Computed values

A substitutional lutetium impurity at the magnesium site in ilmenite-type magnesium titanate (1 in 8) was studied in r2SCAN+rVV10, where its cell spin magnetic moment equals 1 μB and its maximum local spin moment equals 0.384 μB. Within r2SCAN+D3(BJ)-ATM, a substitutional titanium impurity at the copper site in chalcostibite copper antimony disulfide (25% Ti) (remark: doubtful) is found to have a cell spin magnetic moment of 0.417 μB and a maximum local spin moment of 0.291 μB. A substitutional indium impurity at the tin site (next to 4 S and 2 Se) in HfSnS2Se2 (space group C2/m) (1 in 4) was studied in BEEF-vdW (remark: doubtful: the moment doesn't fit the electron count, so bands are partly filled on this k-mesh), where its cell spin magnetic moment equals 0.846 μB and its maximum local spin moment equals 0.157 μB. Within r2SCAN+rVV10, a substitutional cadmium impurity at the indium site in InNiF6 (space group R-3) (1 in 4) (remark: doubtful: the moment doesn't fit the electron count, so bands are partly filled on this k-mesh) is found to have a cell spin magnetic moment of 4.518 μB and a maximum local spin moment of 2.142 μB. A substitutional niobium impurity at the selenium site in Li4SeO5 (space group C2/c) (1 in 4) was studied in PBEsol+U (remark: doubtful: the moment doesn't fit the electron count, so bands are partly filled on this k-mesh), where its cell spin magnetic moment equals 0.867 μB and its maximum local spin moment equals 0.111 μB. Rb substituting for Ba in Ba3NiO4 (space group R-3c) (1 in 12) was studied in LDA+U, where its cell spin magnetic moment equals 9 μB and its maximum local spin moment equals 1.554 μB. A neutral iron vacancy in CaLaFe2O6 (space group R32) (40-atom cell) was studied in DFT (r2SCAN), where its cell spin magnetic moment equals 27.69 μB and its maximum local spin moment equals 3.640 μB. Within HLE16, a neutral scandium vacancy (site 4 of 4) in Sc7GaN8 (space group C2/m) (32-atom cell) (remark: doubtful: the moment doesn't fit the electron count, so bands are partly filled on this k-mesh) is found to have a cell spin magnetic moment of 2.844 μB and a maximum local spin moment of 0.391 μB. Within mBEEF, a substitutional mercury impurity at the aluminum site (next to 2 As and 2 P) in Ga4Al3P3As4 (space group Cm) (1 in 6) (remark: doubtful) is found to have a cell spin magnetic moment of 0.445 μB and a maximum local spin moment of 0.049 μB. O substituting for F (site 2 of 2) in Ag2MnF6 (space group C2/m) (8.33% O) was studied in DFT (r2SCAN), where its cell spin magnetic moment equals 5 μB and its maximum local spin moment equals 2.853 μB. A neutral lanthanum vacancy in La2PdZnO6 (space group R-3) (30-atom cell) was studied in DFT-PBEsol, where its cell spin magnetic moment equals 2.997 μB and its maximum local spin moment equals 0.392 μB. A neutral Cu interstitial in InGa6AlN8 (space group F-43m) (32-atom cell) was studied in DFT (r2SCAN) (remark: doubtful), where its cell spin magnetic moment equals 0.220 μB and its maximum local spin moment equals 0.017 μB. Within r2SCAN+D3(BJ), a neutral titanium vacancy (4-fold site) in Ti3SiO8 (space group Cm) (36-atom cell) is found to have a cell spin magnetic moment of 4 μB and a maximum local spin moment of 1.253 μB. A substitutional aluminum impurity at the tantalum site in wolframite-type gallium tantalate (1 in 4) was studied in r2SCAN+rVV10, where its cell spin magnetic moment equals 2 μB and its maximum local spin moment equals 0.697 μB. Within vdW-DF-cx, a substitutional lead impurity at the lithium site in trirutile-type lithium hexafluorogermanate (1 in 8) is found to have a cell spin magnetic moment of 1 μB and a maximum local spin moment of 0.457 μB. A substitutional tellurium impurity at the chlorine site (site 1 of 3) in cesium tetrachloroaluminate (CsAlCl4) (space group Pnma) (1 in 32) was studied in DFT (r2SCAN), where its cell spin magnetic moment equals 1 μB and its maximum local spin moment equals 0.457 μB. Within DFT-PBEsol, a neutral Sn vacancy in CaSn2O5 (space group Cmcm) (48-atom cell) is found to have a cell spin magnetic moment of 2 μB and a maximum local spin moment of 0.575 μB. Within DFT-PBEsol, neutral lithium at an interstitial site in cotunnite-type europium(II) chloride (24-atom cell) is found to have a cell spin magnetic moment of 57 μB and a maximum local spin moment of 6.951 μB. A neutral gallium antisite on the arsenic site in Ga4NP2As (space group P-4m2) (32-atom cell) was studied in WC (remark: doubtful: the moment doesn't fit the electron count, so bands are partly filled on this k-mesh), where its cell spin magnetic moment equals 0.609 μB and its maximum local spin moment equals 0.056 μB. Within DFT-PBEsol, MnGa5 (space group Cm) is found to have a cell spin magnetic moment of 5.645 μB and a maximum local spin moment of 1.395 μB. Within PBEsol+U, a neutral copper vacancy in KMgCuS2 (space group P2/c) (40-atom cell) is found to have a cell spin magnetic moment of 0.999 μB and a maximum local spin moment of 0.265 μB. Within DFT (LDA), B substituting for Ge (site 1 of 3) in CaGe2O5 (space group P-1) (1 in 8) is found to have a cell spin magnetic moment of 1 μB and a maximum local spin moment of 0.512 μB. Within DFT-PBEsol, a neutral iodine vacancy (site 2 of 2) in RbK2LaI6 (space group R3) (30-atom cell) is found to have a cell spin magnetic moment of 1 μB and a maximum local spin moment of 0.260 μB. A substitutional gold impurity at the magnesium site (site 2 of 2) in clinoenstatite-type magnesium metagermanate (12.5% Au) was studied in DFT-PBEsol, where its cell spin magnetic moment equals 1 μB and its maximum local spin moment equals 0.473 μB. Mn substituting for Ag in Ag2CdGeS4 (space group I-42m) (1 in 8) was studied in DFT (LDA) (remark: doubtful: the moment doesn't fit the electron count, so bands are partly filled on this k-mesh), where its cell spin magnetic moment equals 4.575 μB and its maximum local spin moment equals 4.476 μB. Within r2SCAN+D4, a substitutional bismuth impurity at the copper site in Na3Cu2SbO6 (space group C2/m) (1 in 6) (remark: not the ground state) is found to have a cell spin magnetic moment of 4 μB and a maximum local spin moment of 0.633 μB. Within DFT (r2SCAN), a substitutional copper impurity at the tin site in Sr2PbO4-type cadmium stannate (1 in 4) is found to have a cell spin magnetic moment of 1 μB and a maximum local spin moment of 0.465 μB. Within r2SCAN+rVV10, a substitutional germanium impurity at the aluminum site (site 2 of 2) in ScAl2B3N6 (space group Cm) (1 in 6) is found to have a cell spin magnetic moment of 1 μB and a maximum local spin moment of 0.183 μB. Within DFT-PBEsol, a substitutional indium impurity at the zirconium site in K2NiF4-type Ba2ZrO4 (1 in 5) (remark: doubtful: the moment doesn't fit the electron count, so bands are partly filled on this k-mesh) is found to have a cell spin magnetic moment of 0.802 μB and a maximum local spin moment of 0.084 μB. A substitutional chromium impurity at the magnesium site in zinc-blende magnesium selenide (12.5% Cr) was studied in hybrid DFT (HSE06), where its cell spin magnetic moment equals 4 μB and its maximum local spin moment equals 3.673 μB. Within DFT-PBEsol, neutral fluorine at an interstitial site in Mg2CuAs2O8 (space group P-1) (26-atom cell) is found to have a cell spin magnetic moment of 1 μB and a maximum local spin moment of 0.596 μB. Within r2SCAN+rVV10, a neutral bromine vacancy in vanadium(II) bromide (VBr2) (space group P-3m1) (27-atom cell) (remark: not the ground state) is found to have a cell spin magnetic moment of 28 μB and a maximum local spin moment of 2.826 μB.